Calculated properties

PBEsol run on tetragonal Ba1 Cr1 O2 in P4/mmm, #123 finished: largest on-site spin moment = 3.018 μ_B